Relaxed structures from a DFT study of an adatom of Ti on free-standing monolayer MoS2 (2H) under 2% biaxial tension

They can include metastable forms and reference structures, such as a clean host or a free molecule. Learned potentials proposed many of the starting structures, and made any amorphous part.

A slab (Mo36S72Ti, charge +1, net moment 3 μB), relaxed in rev-vdW-DF2:
109
Lattice="19.4005 0 0 -9.7003 16.8013 0 0 0 19" pbc="T T F"
S 3.242 1.872 7.226
S 6.468 1.871 7.213
S 9.701 1.87 7.204
S 12.933 1.871 7.213
S 16.159 1.872 7.226
S -1.62 4.662 7.224
S 1.62 4.662 7.224
S 4.854 4.666 7.213
S 8.085 4.668 7.203
S 11.316 4.668 7.203
S 14.547 4.666 7.212
S -3.235 7.467 7.205
S 0.001 7.462 7.21
S 3.236 7.467 7.205
S 6.47 7.466 7.204
S 9.701 7.466 7.203
S 12.932 7.466 7.204
S -4.851 10.267 7.205
S -1.617 10.267 7.203
S 1.618 10.267 7.203
S 4.852 10.267 7.205
S 8.086 10.265 7.213
S 11.315 10.265 7.212
S -6.473 13.068 7.224
S -3.238 13.071 7.21
S 0 13.069 7.203
S 3.239 13.071 7.21
S 6.474 13.068 7.224
S 9.701 13.059 7.226
S -4.853 15.874 7.224
S -1.616 15.87 7.205
S 1.617 15.87 7.205
S 4.854 15.874 7.224
S 0 1.853 7.273
S -8.096 15.875 7.273
S 8.097 15.876 7.273
Mo 0.001 0.001 8.836
Mo 3.256 0.024 8.787
Mo 6.477 0.003 8.761
Mo 9.701 0.003 8.752
Mo 12.925 0.003 8.761
Mo 16.145 0.025 8.787
Mo 1.649 2.808 8.787
Mo 4.861 2.806 8.771
Mo 8.088 2.804 8.755
Mo 11.313 2.804 8.755
Mo 14.541 2.806 8.771
Mo 17.751 2.808 8.787
Mo 0 5.602 8.768
Mo 3.241 5.608 8.761
Mo 6.473 5.603 8.755
Mo 9.701 5.601 8.752
Mo 12.928 5.603 8.754
Mo 16.16 5.608 8.761
Mo -1.618 8.402 8.753
Mo 1.618 8.402 8.753
Mo 4.853 8.4 8.752
Mo 8.085 8.395 8.755
Mo 11.316 8.395 8.754
Mo 14.549 8.4 8.752
Mo -3.233 11.2 8.753
Mo 0 11.201 8.75
Mo 3.234 11.2 8.753
Mo 6.465 11.192 8.761
Mo 9.701 11.189 8.771
Mo 12.937 11.192 8.761
Mo -4.849 14.001 8.768
Mo -1.615 14.002 8.753
Mo 1.616 14.002 8.753
Mo 4.85 14.001 8.768
Mo 8.094 13.969 8.787
Mo 11.307 13.969 8.787
S 3.263 1.884 10.336
S 6.484 1.871 10.309
S 9.701 1.869 10.302
S 12.917 1.871 10.309
S 16.138 1.884 10.336
S -1.63 4.692 10.316
S 1.631 4.692 10.316
S 4.863 4.68 10.309
S 8.088 4.67 10.302
S 11.313 4.67 10.302
S 14.539 4.68 10.309
S -3.236 7.476 10.303
S 0 7.476 10.304
S 3.237 7.475 10.303
S 6.469 7.467 10.302
S 9.701 7.462 10.302
S 12.933 7.467 10.302
S -4.844 10.261 10.303
S -1.615 10.269 10.299
S 1.616 10.268 10.3
S 4.845 10.261 10.303
S 8.079 10.251 10.309
S 11.322 10.251 10.309
S -6.452 13.044 10.316
S 6.453 13.044 10.317
S 9.701 13.034 10.336
S -3.225 13.063 10.304
S 0 13.066 10.3
S 3.226 13.064 10.304
S -4.821 15.868 10.316
S -1.608 15.867 10.303
S 1.609 15.867 10.303
S 4.823 15.868 10.317
S 0 1.927 10.357
S -8.031 15.838 10.358
S 8.031 15.838 10.36
Ti 0.001 0.002 11.797

A slab (Mo36S72Ti), relaxed in rev-vdW-DF2:
109
Lattice="19.4005 0 0 -9.7003 16.8013 0 0 0 19" pbc="T T F"
S 16.119 1.846 7.249
S 8.042 15.837 7.248
S 6.448 1.868 7.302
S 9.691 1.868 7.278
S 12.925 1.876 7.276
S -1.581 4.719 7.266
S 4.833 4.657 7.313
S 8.073 4.665 7.284
S 11.31 4.667 7.273
S 14.547 4.663 7.274
S -3.23 7.478 7.275
S 0.009 7.464 7.3
S 3.225 7.451 7.302
S 6.46 7.459 7.284
S 9.696 7.465 7.273
S 12.934 7.468 7.271
S -4.847 10.269 7.273
S -1.613 10.27 7.277
S 1.617 10.264 7.284
S 4.846 10.259 7.278
S 8.08 10.261 7.273
S 11.317 10.267 7.271
S -6.456 13.065 7.274
S -3.229 13.07 7.277
S 0.001 13.068 7.276
S 3.231 13.062 7.274
S 6.47 13.055 7.276
S 9.695 13.067 7.274
S -8.021 15.872 7.266
S -4.848 15.877 7.3
S -1.62 15.87 7.284
S 1.611 15.869 7.274
S 4.836 15.86 7.268
S 0.044 1.892 7.397
S 3.153 1.901 7.42
S 1.606 4.58 7.42
Mo 9.7 0 8.827
Mo 12.927 0.001 8.82
Mo 8.084 2.8 8.834
Mo 11.308 2.802 8.824
Mo 14.536 2.804 8.829
Mo 17.708 2.813 8.756
Mo -3.234 5.608 8.813
Mo 6.466 5.6 8.841
Mo 9.698 5.601 8.824
Mo 12.929 5.601 8.819
Mo -4.85 8.403 8.821
Mo -1.617 8.41 8.831
Mo 1.616 8.41 8.844
Mo 4.85 8.401 8.834
Mo 8.082 8.398 8.824
Mo 11.315 8.4 8.818
Mo -6.465 11.2 8.821
Mo -3.231 11.202 8.823
Mo 0.002 11.205 8.827
Mo 3.234 11.201 8.827
Mo 6.464 11.193 8.824
Mo 9.699 11.197 8.819
Mo -8.078 13.997 8.813
Mo -4.842 13.996 8.831
Mo -1.612 14 8.827
Mo 1.618 14.002 8.822
Mo 4.848 13.995 8.82
Mo 8.08 13.987 8.829
Mo 9.674 16.729 8.756
Mo -3.226 16.796 8.844
Mo 6.447 16.79 8.809
Mo 4.864 2.803 8.874
Mo -0.005 5.626 8.876
Mo 3.243 5.611 8.874
Mo -6.447 16.785 8.876
Mo 1.569 2.773 9.094
S 6.494 1.859 10.398
S 9.701 1.866 10.376
S 12.918 1.868 10.369
S 16.156 1.851 10.402
S -1.628 4.641 10.364
S 4.868 4.677 10.415
S 8.09 4.669 10.38
S 11.314 4.67 10.37
S 14.546 4.681 10.364
S -3.237 7.467 10.371
S -0.01 7.504 10.401
S 3.24 7.495 10.398
S 6.472 7.472 10.38
S 9.702 7.468 10.369
S 12.931 7.469 10.365
S -4.85 10.268 10.369
S -1.618 10.276 10.375
S 1.617 10.281 10.381
S 4.85 10.268 10.376
S 8.085 10.264 10.37
S 11.317 10.264 10.365
S -6.469 13.064 10.371
S -3.227 13.062 10.375
S 0.004 13.07 10.374
S 3.234 13.068 10.371
S 6.461 13.054 10.369
S 9.71 13.057 10.364
S -4.824 15.841 10.401
S -8.112 15.871 10.364
S -1.605 15.861 10.381
S 1.617 15.868 10.371
S 4.841 15.862 10.362
S 8.064 15.866 10.402
S 3.336 1.814 10.454
S 1.623 4.782 10.454
Ti 18.566 1.384 10.817
S 0.836 2.349 11.752
